With PBEsol, we obtain for Mg2Zn3S5 (R3m) (+3% biaxial strain in the (0001) plane) a CBM effective mass of 0.19 m₀. With PBE, we obtain for Ta3NbN4O4 (Cm) a CBM effective mass of 1.43 m₀. Calculations on ZnSnO2 (P4mm) (at 3 GPa) with GLLB-SC yield a CBM effective mass of 0.52 m₀. With PBEsol, we obtain for Suzuki phase Li6MgF8 (+1% biaxial strain in the (110) plane) a CBM effective mass of 0.74 m₀. With LDA, we obtain for InGaAlN3 (P3m1) a CBM effective mass of 0.13 m₀. Calculations on Sn3S5Se (P3m1) (-0.75% biaxial strain in the (0001) plane) with r²SCAN+D3(BJ) yield a CBM effective mass of 0.37 m₀. With LDA, we obtain for Pb2TiSnO6 (Pmm2) (-0.75% biaxial strain in the (001) plane) (remark: doubtful) a CBM effective mass of 0.70 m₀. With rSCAN, we obtain for lanthanum scandate (LaScO3) (P3m1) a CBM effective mass of 1.02 m₀.